First-principles data

Q: What does r²SCAN+U give for beta-manganese(II) tetraborate (evaluated at temperature T = 300 K)?
A: The frequency at 50% cumulative lattice thermal conductivity is 106 cm-1 and the frequency at 90% cumulative lattice thermal conductivity is 292 cm-1.

Q: What does r²SCAN+rVV10 give for CuIn4AlSe8 (P-42m, tetragonal)?
A: The slope of ω(P) for the highest-energy phonon is 6.0 cm-1/GPa, the Grüneisen parameter of the highest-frequency mode is 0.62, the lowest mode Grüneisen parameter γi, excluding modes below 50 cm-1 is -0.8 and the elastic bulk modulus is 38 GPa.

Q: What does r²SCAN give for orthorhombic distrontium silicide?
A: The percentage lattice strain Δa/a at 1% volume dilatation is 0.43, the per cent change in b-axis length for a unit-cell volume change of 1 per cent is 0.29 and the percent change in lattice parameter c per 1% change in volume is 0.28.

Task: estimate the HSE result for holes in DyTiO3Cl (C2/m).
Answer: Seebeck coefficient S at T = 600 K and doping concentration 1e+18 cm⁻³ 772 uV/K, Seebeck coefficient S at T = 600 K and doping concentration 1e+19 cm⁻³ 574 uV/K, Seebeck coefficient S at T = 600 K and doping concentration 1e+20 cm⁻³ 375 uV/K and Seebeck coefficient S at T = 600 K and doping concentration 1e+21 cm⁻³ 179 uV/K